DFT results

[r2SCAN-L] MoPd5 (Cmmm): D(E) averaged from about 0.4 eV below to about 0.4 eV above EF = 0.943 states/eV per atom
[LDA] MgYPd (P-62m): D(E) averaged from about 0.4 eV below to about 0.4 eV above EF = 0.755 states/eV per atom
[HISS] Sc5Co2Au (Fmmm), neutral Co-on-Au antisite, 32-atom cell: D(E) averaged from about 0.4 eV below to about 0.4 eV above EF = 0.573 states/eV per atom
[LDA (VWN)] ZrTiWSi2 (Cmmm): D(E) averaged from about 0.4 eV below to about 0.4 eV above EF = 0.443 states/eV per atom
[optB88-vdW] orthorhombic TaNb2Mo2Si10 (Fmmm): D(E) averaged from about 0.4 eV below to about 0.4 eV above EF = 0.288 states/eV per atom
[PBEsol] tetragonal TiMo5Al2 (P-4m2): D(E) averaged from about 0.4 eV below to about 0.4 eV above EF = 0.651 states/eV per atom, Voigt–Reuss–Hill shear modulus = 115.3 GPa, isotropic Young's modulus in the Voigt–Reuss–Hill (VRH) scheme = 294.0 GPa, c11 = 424.4 GPa, c12 = 116.8 GPa, c13 = 120.3 GPa
[r2SCAN] Sc4CoPd2Zn (R-3m), neutral Sc vacancy (next to 3 Co, 4 Pd, 6 Sc and 1 Zn), 32-atom cell: D(E) averaged from about 0.4 eV below to about 0.4 eV above EF = 0.584 states/eV per atom
[SCAN+rVV10] monoclinic AgCu2Al5 (Cm): D(E) averaged from about 0.4 eV below to about 0.4 eV above EF = 0.279 states/eV per atom
[HSE06] La4PdAg3 (Pmm2), neutral Ag vacancy (site 3 of 3), 32-atom cell: D(E) averaged from about 0.4 eV below to about 0.4 eV above EF = 0.823 states/eV per atom
[HSEsol] monoclinic RhAu2Bi4 (C2/m), neutral Rh-site vacancy, 28-atom simulation cell: D(E) averaged from about 0.4 eV below to about 0.4 eV above EF = 0.396 states/eV per atom
[MS1] monoclinic TaNi2Te3 (P2_1/m): D(E) averaged from about 0.4 eV below to about 0.4 eV above EF = 0.504 states/eV per atom
[SCAN+rVV10] Hf2Zr2Co2In5 (P2/m): D(E) averaged from about 0.4 eV below to about 0.4 eV above EF = 0.486 states/eV per atom
[AM05] trigonal Sc6Pb2S (P-3m1): D(E) averaged from about 0.4 eV below to about 0.4 eV above EF = 1.175 states/eV per atom
[r2SCAN+SOC] rhombohedral Y3Ni8Ag (R3m): D(E) averaged from about 0.4 eV below to about 0.4 eV above EF = 0.804 states/eV per atom
[HSEsol] monoclinic Zr3TaSe7Te (Cm): D(E) averaged from about 0.4 eV below to about 0.4 eV above EF = 0.257 states/eV per atom
[HSE06] cubic AuInSn (F-43m), Ga dopant on an In site, substituted fraction x = 1/8 (remark: doubtful): D(E) averaged from about 0.4 eV below to about 0.4 eV above EF = 0.263 states/eV per atom
[HISS] AlB2-type ZrB2 (P6/mmm): D(E) averaged from about 0.4 eV below to about 0.4 eV above EF = 0.086 states/eV per atom
[r2SCAN+D3(BJ)-ATM] cubic BaSrMgTaO6 (F-43m): D(E) averaged from about 0.4 eV below to about 0.4 eV above EF = 0.671 states/eV per atom
[HSE06] trigonal TiHf2C2N (P3m1), P dopant on a C site (next to 3 Hf and 3 Ti), substituted fraction x = 1/8: D(E) averaged from about 0.4 eV below to about 0.4 eV above EF = 0.215 states/eV per atom
[r2SCAN] monoclinic In4Al2N5As (Cm), neutral Al-site vacancy (4-fold site), 36-atom simulation cell: D(E) averaged from about 0.4 eV below to about 0.4 eV above EF = 0.157 states/eV per atom
[PBEsol] monoclinic BaAu3Si (P2_1/m), Sn dopant on a Si site, substituted fraction x = 1/6: D(E) averaged from about 0.4 eV below to about 0.4 eV above EF = 0.370 states/eV per atom
[r2SCAN] tetragonal FeCo2PdNi4 (P-4m2), Ge dopant on a Ni site (next to 4 Co, 4 Ni and 4 Pd), substituted fraction x = 1/16: D(E) averaged from about 0.4 eV below to about 0.4 eV above EF = 0.768 states/eV per atom, spin polarization around the Fermi energy = -62.22 %, total spin magnetic moment of the cell = 37.72 μB, maximum local spin moment = 3.064 μB
[mBEEF] VMnGa (I4mm), neutral V-on-Ga antisite, 27-atom cell: D(E) averaged from about 0.4 eV below to about 0.4 eV above EF = 0.662 states/eV per atom
[LDA] trigonal TiV3C2Ge2 (P3m1), Al dopant on a Ge site (6-fold site), substituted fraction x = 1/8: D(E) averaged from about 0.4 eV below to about 0.4 eV above EF = 0.612 states/eV per atom
[optB88-vdW] orthorhombic Zr3AlN (Cmcm), Pb dopant on a Zr site (14-fold site), doped with 8.33% lead: D(E) averaged from about 0.4 eV below to about 0.4 eV above EF = 0.591 states/eV per atom
[PBEsol] hexagonal Mg2LaZn3 (P6/mmm), Ni dopant on a Zn site, substituted fraction x = 1/18: D(E) averaged from about 0.4 eV below to about 0.4 eV above EF = 0.487 states/eV per atom
[r2SCAN+D3(BJ)] monoclinic Pt2Se3 (C2/m), neutral Pt-site vacancy (next to 6 Se), 30-atom simulation cell: D(E) averaged from about 0.4 eV below to about 0.4 eV above EF = 0.439 states/eV per atom
[r2SCAN] orthorhombic NbRu6Al5 (Immm): D(E) averaged from about 0.4 eV below to about 0.4 eV above EF = 0.628 states/eV per atom
[LDA] tetragonal Co8NiB2Si4 (I-42m), neutral Co-site vacancy, 30-atom simulation cell: D(E) averaged from about 0.4 eV below to about 0.4 eV above EF = 0.830 states/eV per atom
[PBEsol] La2Rh4AgAs3 (C222), Pt substituting for Rh (site 2 of 3), 1 in 12: D(E) averaged from about 0.4 eV below to about 0.4 eV above EF = 0.585 states/eV per atom
[PBEsol] RuO2 (Pa-3), Se substituting for Ru, 12.5% Se: D(E) averaged from about 0.4 eV below to about 0.4 eV above EF = 0.539 states/eV per atom
[PBEsol] monoclinic Ca3Ni6Cu2Al (C2/m): D(E) averaged from about 0.4 eV below to about 0.4 eV above EF = 0.651 states/eV per atom